We ran HSE06+D3 on HfSnSe4 in P21/m and found that its volume per atom is 26.3 Å^3/atom. When CdZn4S3Te2 in Imm2 is calculated with MACE-MPA-0+D3(BJ) (machine-learned potential), the volume per atom is 23.8 Å^3/atom.